First-principles data

With TASK, we obtain for tetragonal As$_2$KMg$_4$P in P4/mmm a conduction-band effective mass of 0.38 m_0.
Calculations on monoclinic ordered LaTa$_{0.5}$Nb$_{0.5}$O$_4$ in P2 (shear strain of +1.5% between the [100] and [010] directions) with r²SCAN yield a conduction-band effective mass of 2.44 m_0.
With r2SCAN+rVV10, we obtain for C6H7FO3 in P1 (at 2 GPa) a conduction-band effective mass of 2.06 m_0.
With WC, we obtain for Ge2MgSSe2 in P-3m1 a conduction-band effective mass of 0.15 m_0.
Calculations on MgV2O5 in Cmcm (-2.4% uniaxial strain along [001]) with r²SCAN yield a conduction-band effective mass of 2.89 m_0.
Calculations on triclinic C$_{30}$H$_{12}$O$_4$ in P-1 (at a pressure of 2 GPa) with rVV10 (remark: doubtful) yield a conduction-band effective mass of 2.47 m_0.
With EV93, we obtain for CH7N7O4 in Pc (at 1 GPa) (remark: doubtful) a conduction-band effective mass of 6.09 m_0.
With TPSS, we obtain for tetragonal ordered LiO$_4$I$_{0.5}$Br$_{0.5}$ in I-4m2 a conduction-band effective mass of 0.84 m_0.